Computed values

Formula & System & Functional & 298 K reaction entropy at 1 bar [J/(mol K)] & ΔZPVE from reactants to products [kJ/mol] \\
\hline
the gas-phase reaction Hf(MeCp)2(CH3)2 + Si(OH)2(OSiH3)2 → Hf(OSi(OH)(OSiH3)2)(MeCp)(CH3)2 + MeCpH & second reactant: a molecular model of a geminal silanol; surface modeled: silica; MeCpH: 1-methylcyclopentadiene & ωB97X-D3(BJ) & 26.6 & -8.2 \\